First-principles data

Formula  Symmetry  System  Functional  Remark  Result
rock-salt indium(III) arsenide  -  -  r2SCAN meta-GGA  -  density of states within about 0.4 eV of the Fermi level 0.461 states/eV per atom
FeFr3F6  Fm-3m  (110) face, slab thickness = 10.1 Å  DFT (PBEsol)  -  surface energy 0.23 J/m2
NiCO5  P1  freestanding sheet, thickness 1 layer  r2SCAN+rVV10  doubtful: the run may have ended in a false, metastable or unconverged electronic or spin state  electron affinity 5.68 eV
Os2U  P63/mmc  (10-10) face, slab thickness = 9.3 Å  optPBE-vdW  doubtful: it includes the strain energy of another functional's geometry  surface energy 2.62 J/m2